SrCu2Sb2 (P4/nmm), (112) surface | r²SCAN+rVV10 | surface energy per unit area: 0.7 J/m2
Ca₂Au₃As (021) surface (No. 64) | r2SCAN | surface energy per unit area: 0.7 J/m2
V2FeGe (P42/mmc), (102) surface | r2SCAN | surface energy per unit area: 2.3 J/m2
Mg₃CdTe₄ (331) surface (No. 215) | r2SCAN | surface energy per unit area: 0.5 J/m2
FeCoP (Pnma), (112) surface | r2SCAN | surface energy per unit area: 1.7 J/m2
Be₂GeSiP₄ (102) surface (No. 82) | r²SCAN+rVV10 | surface energy per unit area: 1.4 J/m2
UFe₂Al₁₀ (001) surface (No. 63) | r2SCAN | surface energy per unit area: 1.4 J/m2
1T-SiTe₂ (011̄3) surface | r²SCAN+rVV10 | surface energy per unit area: 0.2 J/m2
Cu2ZnGeSeS3 (Cm), (001) surface | r²SCAN+rVV10 (remark: may be polar) | surface energy per unit area: 1.2 J/m2
Cu7Al (Fm-3m), (331) surface | r2SCAN | surface energy per unit area: 1.8 J/m2
Pb24Ti7SiO40 (P1), (110) surface | r2SCAN (remark: perhaps lowered by a distortion) | surface energy per unit area: 0.5 J/m2
ZnAuB₄C₁₆N₁₆ (100) surface (No. 12) | r²SCAN+rVV10 | surface energy per unit area: 0.3 J/m2
Zn2Mn2Nb2O9 (P-3c1), (01-12) surface | r2SCAN | surface energy per unit area: 0.9 J/m2
As₄Te₄ (021) surface (No. 14) | r²SCAN+rVV10 | surface energy per unit area: 0.2 J/m2
Hf3Zn3N (Fd-3m), (111) surface | PBEsol | surface energy per unit area: 2.0 J/m2
TaCoNi₂ (011) surface (No. 38) | r2SCAN | surface energy per unit area: 2.6 J/m2
Na2PdSe2 (Cmc21), (011) surface | r²SCAN+rVV10 (remark: may be polar) | surface energy per unit area: 0.6 J/m2
L-SbOF (001) surface | r²SCAN+rVV10 | surface energy per unit area: 0.2 J/m2
Zr₄Cu₃ (101) surface (No. 139) | r2SCAN | surface energy per unit area: 1.9 J/m2
AgZnGaTe₃ (512̄) surface (No. 8) | r²SCAN+rVV10 | surface energy per unit area: 0.4 J/m2
tetragonal scheelite BiVO₄ (114) surface | r²SCAN+rVV10 | surface energy per unit area: 0.7 J/m2
PtSi₁₅B₈P₈ (021) surface (No. 5) | r2SCAN | surface energy per unit area: 1.5 J/m2
Hf₅Sn₂ (112̄1) surface (No. 164) | r2SCAN | surface energy per unit area: 1.6 J/m2
Ba2GdTaO6 (I4/m), (001) surface | r2SCAN | surface energy per unit area: 1.1 J/m2